Calculated properties

[TASK] Pd2PtZn2O8 in C2/m: median optical transition energy = 4.374 eV